First-principles data

Task: estimate the PET-OMAD-S (machine-learned potential) result for W3Te [Pm-3n].
Answer: shear modulus (Hill average) 80.43 GPa, Young's modulus (Hill average) 216.9 GPa, elastic constant C11 403.9 GPa, elastic constant C12 156.4 GPa, elastic constant C44 59.86 GPa and Poisson's ratio (Hill average) 0.349

Task: estimate the SevenNet-0 (machine-learned potential) result for TiNbC2 [R3m].
Answer: shear modulus (Hill average) 113.7 GPa, Young's modulus (Hill average) 298.1 GPa, elastic constant C11 421.8 GPa, elastic constant C12 173.1 GPa, elastic constant C13 176.3 GPa and elastic constant C33 468.3 GPa

Task: estimate the PET-OMat-S (machine-learned potential) result for CrSnO2 [P63/mmc].
Answer: shear modulus (Hill average) 55.09 GPa, Young's modulus (Hill average) 144.9 GPa, elastic constant C11 230.6 GPa, elastic constant C12 83.04 GPa, elastic constant C13 57.69 GPa and elastic constant C33 325.2 GPa

Task: estimate the PET-OMAD-S (machine-learned potential) result for Cd3InGa2P3Se3 [Cm].
Answer: shear modulus (Hill average) 26.50 GPa, Young's modulus (Hill average) 69.43 GPa, highest zone-centre vibration of the computed cell 340.0 cm⁻¹, energy of mixing from CdInPSe and CdGaPSe in the R3m structure -2.646 meV/atom, Poisson's ratio (Hill average) 0.310 and longitudinal speed of sound in a polycrystal 4.310 km/s

Q: What does PBEsol give for K2ScInCl6 [R-3]?
A: The shear modulus (Hill average) is 5.63 GPa, the Young's modulus (Hill average) is 15.32 GPa, the elastic constant C11 is 32.67 GPa, the elastic constant C12 is 19.30 GPa, the elastic constant C13 is 12.94 GPa and the elastic constant C33 is 19.63 GPa.

Task: estimate the PET-OMat-S (machine-learned potential) result for Hg2Zn5STe6 [R3m].
Answer: shear modulus (Hill average) 17.04 GPa, Young's modulus (Hill average) 44.76 GPa, elastic constant C11 62.68 GPa, elastic constant C12 27.91 GPa, elastic constant C13 24.72 GPa and elastic constant C33 81.58 GPa

Task: estimate the PBEsol result for K3LuNb2O8 [P-3m1].
Answer: shear modulus (Hill average) 24.15 GPa, Young's modulus (Hill average) 61.30 GPa, elastic constant C11 98.12 GPa, elastic constant C12 28.30 GPa and elastic constant C13 13.00 GPa

Q: What does HSE06 give for Ru2FePd5 [I4/mmm] (remark: not the ground state; doubtful)?
A: The shear modulus (Hill average) is 67.00 GPa, the Young's modulus (Hill average) is 177.9 GPa, the elastic constant C11 is 205.6 GPa, the elastic constant C12 is 130.8 GPa, the elastic constant C13 is 162.9 GPa and the elastic constant C33 is 261.5 GPa.

Q: What does MACE-MPA-0 (machine-learned potential) give for BaNi3Cu2 [P6/mmm]?
A: The shear modulus (Hill average) is 37.25 GPa, the Young's modulus (Hill average) is 97.60 GPa, the elastic constant C11 is 123.3 GPa, the elastic constant C12 is 67.24 GPa, the elastic constant C13 is 58.10 GPa and the elastic constant C33 is 159.6 GPa.

Task: estimate the PET-OMat-S (machine-learned potential) result for Sc2ZrN3 [P-3m1].
Answer: shear modulus (Hill average) 155.2 GPa, Young's modulus (Hill average) 372.7 GPa, elastic constant C11 417.8 GPa, elastic constant C12 104.6 GPa, elastic constant C13 104.2 GPa and elastic constant C33 410.4 GPa

Q: What does PET-OMAD-S (machine-learned potential) give for PbGe2Si2 [R3m]?
A: The shear modulus (Hill average) is 28.06 GPa, the Young's modulus (Hill average) is 72.66 GPa, the elastic constant C11 is 99.86 GPa, the elastic constant C12 is 38.25 GPa, the elastic constant C13 is 35.83 GPa and the elastic constant C33 is 112.4 GPa.

Q: What does SG4 give for KZrF5 [Immm]?
A: The shear modulus (Hill average) is 12.11 GPa, the Young's modulus (Hill average) is 31.53 GPa, the Poisson's ratio (Hill average) is 0.302, the longitudinal speed of sound in a polycrystal is 4.066 km/s and the transverse speed of sound in a polycrystal is 2.165 km/s.

Task: estimate the PET-OMat-S (machine-learned potential) result for Ti3NbNi2 [P4/mmm].
Answer: shear modulus (Hill average) 25.00 GPa, Young's modulus (Hill average) 70.83 GPa, elastic constant C11 164.7 GPa, elastic constant C12 158.5 GPa, elastic constant C13 112.0 GPa and elastic constant C33 180.9 GPa

Task: estimate the PET-OMat-S (machine-learned potential) result for RuRh2In2Ga [I4/mmm].
Answer: shear modulus (Hill average) 59.44 GPa, Young's modulus (Hill average) 158.5 GPa, highest zone-centre vibration of the computed cell 218.9 cm⁻¹, energy of mixing from RuRh2Ga3 and RuRh2In3 in the P4/mmm structure 36.82 meV/atom, Poisson's ratio (Hill average) 0.333 and longitudinal speed of sound in a polycrystal 4.758 km/s

Task: estimate the EAM (force field) result for AgCu2Al [I4/mmm].
Answer: shear modulus (Hill average) 34.37 GPa, Young's modulus (Hill average) 94.15 GPa, elastic constant C11 151.5 GPa, elastic constant C12 107.7 GPa, elastic constant C13 107.8 GPa and elastic constant C33 135.8 GPa

Q: What does PET-OMAD-S+D3(BJ) (machine-learned potential) give for InAl2GaSb4 [I-4]?
A: The shear modulus (Hill average) is 26.12 GPa, the Young's modulus (Hill average) is 67.29 GPa, the highest zone-centre vibration of the computed cell is 332.5 cm⁻¹, the energy of mixing from InAl3Sb4 and InGa3Sb4 in the I-42m structure is 2.596 meV/atom, the Poisson's ratio (Hill average) is 0.288 and the Vickers hardness (empirical estimate) is 3.944 GPa.

Task: estimate the PBEsol result for chalcopyrite CGSe.
Answer: shear modulus (Hill average) 30.76 GPa, Young's modulus (Hill average) 80.58 GPa, elastic constant C11 96.45 GPa, elastic constant C12 57.97 GPa, elastic constant C13 57.92 GPa and elastic constant C33 95.69 GPa

Q: What does PET-OMat-S+D3(BJ) (machine-learned potential) give for ScAgSe2 [C2/m]?
A: The shear modulus (Hill average) is 17.97 GPa, the Young's modulus (Hill average) is 48.37 GPa, the highest zone-centre vibration of the computed cell is 267.2 cm⁻¹, the Poisson's ratio (Hill average) is 0.346, the longitudinal speed of sound in a polycrystal is 3.657 km/s and the transverse speed of sound in a polycrystal is 1.774 km/s.

Q: What does PET-MAD-S 1.6 (machine-learned potential) give for Hg3SSe2 [P31m]?
A: The shear modulus (Hill average) is 13.05 GPa, the Young's modulus (Hill average) is 35.95 GPa, the elastic constant C11 is 66.73 GPa, the elastic constant C12 is 42.55 GPa, the elastic constant C13 is 34.93 GPa and the elastic constant C33 is 81.71 GPa.

Q: What does PET-OMAD-S (machine-learned potential) give for Nb2RuMo [Pmmm]?
A: The shear modulus (Hill average) is 73.87 GPa, the Young's modulus (Hill average) is 199.2 GPa, the Poisson's ratio (Hill average) is 0.348, the longitudinal speed of sound in a polycrystal is 5.627 km/s, the transverse speed of sound in a polycrystal is 2.715 km/s and the elastic Debye temperature is 361.6 K.

Q: What does PET-OMat-S (machine-learned potential) give for Ti6NbMoGe4 [C2/m]?
A: The shear modulus (Hill average) is 48.20 GPa, the Young's modulus (Hill average) is 129.2 GPa, the Poisson's ratio (Hill average) is 0.340, the longitudinal speed of sound in a polycrystal is 5.473 km/s, the transverse speed of sound in a polycrystal is 2.696 km/s and the elastic Debye temperature is 357.7 K.

Q: What does PET-OMat-S (machine-learned potential) give for TlYTe2 [R3m]?
A: The shear modulus (Hill average) is 14.66 GPa, the Young's modulus (Hill average) is 37.74 GPa, the elastic constant C11 is 47.46 GPa, the elastic constant C12 is 18.52 GPa, the elastic constant C13 is 20.84 GPa and the elastic constant C33 is 51.40 GPa.

Task: estimate the PET-OMAD-S (machine-learned potential) result for theta-aluminum(III) oxide.
Answer: shear modulus (Hill average) 103.6 GPa, Young's modulus (Hill average) 262.1 GPa, highest zone-centre vibration of the computed cell 812.0 cm⁻¹, Poisson's ratio (Hill average) 0.265, longitudinal speed of sound in a polycrystal 9.506 km/s and transverse speed of sound in a polycrystal 5.373 km/s
Measurements on Al2O3 (R-3c) find a transverse speed of sound of 6229 m/s (ceramic, spark plasma sintered, about 99% dense, pulse-echo ultrasound). Measurements on Al2O3 (alumina) find a Poisson's ratio of 0.22 (298 K). Measurements on Al2O3 (corundum, R-3c) find a Young's modulus of 400 GPa (ceramic, sintered). Measurements on Al2O3 (phase not stated) find a shear modulus of 163 GPa (polycrystal, 298 K) and a longitudinal speed of sound of 10822 m/s (ceramic).

Q: What does MACE-MPA-0+D3(BJ) (machine-learned potential) give for Sc2O2S (scandium oxysulphide) [P-3m1]?
A: The shear modulus (Hill average) is 73.45 GPa, the Young's modulus (Hill average) is 185.3 GPa, the elastic constant C11 is 222.8 GPa, the elastic constant C12 is 91.57 GPa, the elastic constant C13 is 75.99 GPa and the elastic constant C33 is 230.8 GPa.

Q: What does PBEsol give for CsRbCaThSe4 [P2/m]?
A: The shear modulus (Hill average) is 19.48 GPa, the Young's modulus (Hill average) is 49.26 GPa, the highest zone-centre vibration of the computed cell is 197.0 cm⁻¹, the energy of mixing from Rb2CaThSe4 and Cs2CaThSe4 in the P2/m structure is 0.417 meV/atom, the Poisson's ratio (Hill average) is 0.264 and the longitudinal speed of sound in a polycrystal is 3.437 km/s.

Task: estimate the PET-MAD-S 1.6 (machine-learned potential) result for Mg2InN [P63/mmc].
Answer: shear modulus (Hill average) 40.05 GPa, Young's modulus (Hill average) 100.2 GPa, elastic constant C11 170.5 GPa, elastic constant C12 47.63 GPa, elastic constant C13 14.53 GPa and elastic constant C33 123.3 GPa

Q: What does PET-OMat-S (machine-learned potential) give for AgCu2I4 [I-4]?
A: The shear modulus (Hill average) is 6.49 GPa, the Young's modulus (Hill average) is 17.19 GPa, the elastic constant C11 is 21.07 GPa, the elastic constant C12 is 13.59 GPa, the elastic constant C13 is 14.07 GPa and the elastic constant C33 is 22.29 GPa.

Task: estimate the PBEsol result for BaTa2S6 [P-31m].
Answer: shear modulus (Hill average) 9.07 GPa, Young's modulus (Hill average) 25.23 GPa, elastic constant C11 90.71 GPa, elastic constant C12 55.09 GPa and elastic constant C13 22.77 GPa

Q: What does PET-OMat-S (machine-learned potential) give for TiNbCoAl5 [P4/mmm]?
A: The shear modulus (Hill average) is 62.60 GPa, the Young's modulus (Hill average) is 158.3 GPa, the elastic constant C11 is 164.5 GPa, the elastic constant C12 is 115.5 GPa, the elastic constant C13 is 62.04 GPa and the elastic constant C33 is 202.1 GPa.

Task: estimate the MACE-MPA-0+D3(BJ) (machine-learned potential) result for RbLiSeO4 [F-43m].
Answer: shear modulus (Hill average) 9.39 GPa, Young's modulus (Hill average) 26.07 GPa, elastic constant C11 42.16 GPa, elastic constant C12 36.83 GPa, elastic constant C44 20.26 GPa and Poisson's ratio (Hill average) 0.388

Task: estimate the PET-OMat-S (machine-learned potential) result for Na2AuH5 [I4mm].
Answer: shear modulus (Hill average) 12.00 GPa, Young's modulus (Hill average) 29.59 GPa, elastic constant C11 33.80 GPa, elastic constant C12 11.74 GPa, elastic constant C13 10.48 GPa and elastic constant C33 33.31 GPa

Task: estimate the PBEsol result for Ba2SnOS3 [Immm].
Answer: shear modulus (Hill average) 30.25 GPa, Young's modulus (Hill average) 78.40 GPa, Poisson's ratio (Hill average) 0.296, longitudinal speed of sound in a polycrystal 4.537 km/s and transverse speed of sound in a polycrystal 2.443 km/s